Computed values

| crystal | symmetry | theory | remark | ΔE<sub>mix</sub> vs. P1 CoPtSe<sub>4</sub> and P1 NiPtSe<sub>4</sub> [meV per atom] |
|---|---|---|---|---|
| CoNi<sub>3</sub>Pt<sub>4</sub>Se<sub>16</sub> | P1 | PET-OMat-S (machine-learned potential) | doubtful: it includes the strain energy of another functional's geometry | -3.729 |